Simulation summary

* InGaZnO4 (amorphous, quench rate = 3 K/ps), O atom (bonded to 1 In, 1 Ga and 2 Zn; 3.49 Å from the defect) at interstitial H (charge -1; as H on metal; nearest metals In at 1.7 Å, Zn at 2.5 Å, Ga at 2.7 Å, Ga at 2.7 Å and Ga at 3.6 Å): r²SCAN (remark: such values missed their lab check; a learned potential made the glass; usually not the lowest form at this charge; includes a lasting rearrangement of the glass) ¹⁷O quadrupolar coupling constant C_Q 3.40 MHz, asymmetry parameter of the nuclear quadrupole interaction 0.33